First-principles data

a learned potential, on a structure that the potential relaxed and DFT didn't gives Ru2Os4B3 (P-3m1) a volume by a learned potential, on a structure that it relaxed and DFT didn't of 11.32 Å³ per atom, a formation energy by a learned potential, on a structure that it relaxed and DFT didn't of -0.144 eV per atom and an energy above rivals by a learned potential, on a structure that it relaxed and DFT didn't of 51 meV per atom.